DFT results

Nb3GaC2 (space group P63/mmc) / SOGGA11 / volume 13.5 Å³/atom
Ni3Sn-type Sc3In / r²SCAN / calculated band gap 0.00 eV